Simulation summary

According to optB88-vdW, Sr2Ag3ZnAl4 in P-4m2, #115 has a D(E) averaged from about 0.4 eV below to about 0.4 eV above E_F of 0.486 states/eV per atom. At the vdW-DF-cx level, the I_Te defect in Y5Ni2Te in Fmmm, #69 (1 in every 4 substituted) shows a D(E) averaged from about 0.4 eV below to about 0.4 eV above E_F of 1.013 states/eV per atom. At the WC level, the Mg_i^0 defect in Mg2Au in Pnma, #62 (24-site supercell) shows a D(E) averaged from about 0.4 eV below to about 0.4 eV above E_F of 0.301 states/eV per atom. According to HSE06, the P_C defect in W2C in Pbcn, #60 (1 in every 8 substituted) has a D(E) averaged from about 0.4 eV below to about 0.4 eV above E_F of 0.402 states/eV per atom. At the LDA level, Ni2In-type Zr2Al shows a D(E) averaged from about 0.4 eV below to about 0.4 eV above E_F of 0.940 states/eV per atom. According to r2SCAN, Hf substituting for Ca in Ba3CaAu in R-3m (1 in 7) has a D(E) averaged from about 0.4 eV below to about 0.4 eV above E_F of 1.419 states/eV per atom. According to rMS-RPBEl, the Cu_Pd defect (12-fold site) in YPd5Si in P4/mmm, #123 (1 in every 20 substituted) has a D(E) averaged from about 0.4 eV below to about 0.4 eV above E_F of 0.175 states/eV per atom. According to HSE06, C substituting for Si in Sr2AgGeSi2 in Fmmm (1 in 8) has a D(E) averaged from about 0.4 eV below to about 0.4 eV above E_F of 0.144 states/eV per atom. At the HISS level, the Mn_Sb defect in Y8Sb3Te4S in R-3m, #166 (1 in every 6 substituted) shows a D(E) averaged from about 0.4 eV below to about 0.4 eV above E_F of 0.320 states/eV per atom. At the r2SCAN+D3(BJ) level, the Be_Sb defect (site 1 of 3) in δ-Sb2Te (1 in every 24 substituted) shows a D(E) averaged from about 0.4 eV below to about 0.4 eV above E_F of 0.150 states/eV per atom. At the vdW-DF-cx level, Sc5S7 in C2/m, #12 shows a D(E) averaged from about 0.4 eV below to about 0.4 eV above E_F of 0.255 states/eV per atom. According to HSE06, Ta6Ga5 in P63/mmc, #194 has a D(E) averaged from about 0.4 eV below to about 0.4 eV above E_F of 0.309 states/eV per atom.